DFT results

Crystal  Symmetry  Method  Magnetization M [Bohr magnetons per atom]
FeCo₂Pd₃  P4/mmm, no. 123  r²SCAN  1.26